First-principles data

Q: What does ωB97M-V//ωB97X-D3(BJ) give for cleavage of the GaH₂(OH₂)–H bond in gas-phase GaH₃(OH₂) (remark: not checked against measurements)?
A: The bond dissociation energy (BDE) at 0 K is 3.49 eV.

Q: What does B2GP-PLYP-D3(BJ)//ωB97X-D3(BJ) give for cleavage of the CrO₂F–F bond in gas-phase CrO₂F₂ (remark: not checked against measurements; the double hybrid and the other functionals disagree; spin-contaminated)?
A: The bond dissociation energy (BDE) at 0 K is 7.36 eV.

Q: What does ωB97M-V//ωB97X-D3(BJ) give for the gas-phase dissociation InCl(NEtMe) → InCl + NEtMe (remark: not checked against measurements)?
A: The bond dissociation energy (BDE) at 0 K is 0.50 eV.

Task: estimate the CCSD(T)//ωB97X-D3(BJ) result for cleavage of the Te(NH₂)–Cl bond in gas-phase TeCl(NH₂) (remark: not checked against measurements).
Answer: bond dissociation energy (BDE) at 0 K 2.75 eV

Task: estimate the r²SCAN-D4//ωB97X-D3(BJ) result for (LiH)2(g) → 2 LiH(g) (remark: not checked against measurements).
Answer: bond dissociation energy (BDE) at 0 K 1.94 eV

Task: estimate the B2GP-PLYP-D3(BJ)//ωB97X-D3(BJ) result for cleavage of the BiH–H bond in gas-phase BiH₂ (remark: not checked against measurements).
Answer: bond dissociation energy (BDE) at 0 K 2.05 eV

Task: estimate the PBE0-D3(BJ)//ωB97X-D3(BJ) result for cleavage of the RuO–H bond in gas-phase Ru(O)H (remark: not checked against measurements).
Answer: bond dissociation energy (BDE) at 0 K 2.68 eV

Task: estimate the CCSD(T)//ωB97X-D3(BJ) result for the gas-phase dissociation Si(OH)(OMe)2 → Si(OMe)2 + OH (remark: not checked against measurements).
Answer: bond dissociation energy (BDE) at 0 K 3.36 eV

Task: estimate the B2GP-PLYP-D3(BJ)//ωB97X-D3(BJ) result for cleavage of the ClO–Cl bond in gas-phase Cl₂O (remark: not checked against measurements).
Answer: bond dissociation energy (BDE) at 0 K 1.37 eV

Task: estimate the r²SCAN-D4//ωB97X-D3(BJ) result for the gas-phase dissociation SiH2=NH → SiH2 + NH (parent molecule: silanimine) (remark: not checked against measurements).
Answer: bond dissociation energy (BDE) at 0 K 4.71 eV

Task: estimate the PBE0-D3(BJ)//ωB97X-D3(BJ) result for the gas-phase dissociation Ta(tBu)F4 → Ta(tBu)F3 + F (remark: not checked against measurements).
Answer: bond dissociation energy (BDE) at 0 K 5.95 eV

Task: estimate the ωB97M-V//ωB97X-D3(BJ) result for the gas-phase dissociation MoCl3(OEt) → MoCl2(OEt) + Cl (remark: not checked against measurements).
Answer: bond dissociation energy (BDE) at 0 K 3.32 eV

Q: What does CCSD(T)//ωB97X-D3(BJ) give for the removal of H₂O from gaseous GeH₂(OH₂) to leave GeH₂ (remark: not checked against measurements)?
A: The bond dissociation energy (BDE) at 0 K is 0.44 eV.

Task: estimate the ωB97M-V//ωB97X-D3(BJ) result for the gas-phase dissociation SnH3(NHtBu) → SnH2(NHtBu) + H (remark: not checked against measurements).
Answer: bond dissociation energy (BDE) at 0 K 3.05 eV

Task: estimate the ωB97M-V//ωB97X-D3(BJ) result for cleavage of the InF(OH)–F bond in gas-phase InF₂(OH) (remark: not checked against measurements).
Answer: bond dissociation energy (BDE) at 0 K 4.46 eV

Q: What does PBE0-D3(BJ)//ωB97X-D3(BJ) give for the gas-phase dissociation GaH(NMe3) → GaH + NMe3 (remark: not checked against measurements)?
A: The bond dissociation energy (BDE) at 0 K is 0.61 eV.

Task: estimate the B2GP-PLYP-D3(BJ)//ωB97X-D3(BJ) result for the gas-phase dissociation WO2Cl → WOCl + O (remark: not checked against measurements).
Answer: bond dissociation energy (BDE) at 0 K 7.31 eV

Q: What does ωB97M-V//ωB97X-D3(BJ) give for the gas-phase dissociation TaHF4 → TaHF3 + F (remark: not checked against measurements)?
A: The bond dissociation energy (BDE) at 0 K is 6.01 eV.

Task: estimate the r²SCAN-D4//ωB97X-D3(BJ) result for the gas-phase dissociation SiFClBr → SiFBr + Cl (remark: not checked against measurements).
Answer: bond dissociation energy (BDE) at 0 K 3.09 eV

Q: What does r²SCAN-D4//ωB97X-D3(BJ) give for the gas-phase dissociation ZnCl2(PMe3) → ZnCl(PMe3) + Cl (remark: not checked against measurements)?
A: The bond dissociation energy (BDE) at 0 K is 4.64 eV.

Task: estimate the B2GP-PLYP-D3(BJ)//ωB97X-D3(BJ) result for cleavage of the CF₃CHI–H bond in gas-phase CF₃CH₂I (parent molecule: 1,1,1-trifluoro-2-iodoethane) (remark: not checked against measurements).
Answer: bond dissociation energy (BDE) at 0 K 4.19 eV

Q: What does r²SCAN-D4//ωB97X-D3(BJ) give for the gas-phase dissociation HfCp(NMe2)2 → HfCp(NMe2) + NMe2 (remark: not checked against measurements)?
A: The bond dissociation energy (BDE) at 0 K is 3.91 eV.

Task: estimate the B2GP-PLYP-D3(BJ)//ωB97X-D3(BJ) result for the gas-phase dissociation BMe3(NMe3) → BMe2(NMe3) + CH3 (remark: not checked against measurements).
Answer: bond dissociation energy (BDE) at 0 K 3.95 eV

Q: What does CCSD(T)//ωB97X-D3(BJ) give for the gas-phase dissociation SnMe2(OH)2 → SnMe2(OH) + OH (remark: not checked against measurements)?
A: The bond dissociation energy (BDE) at 0 K is 4.15 eV.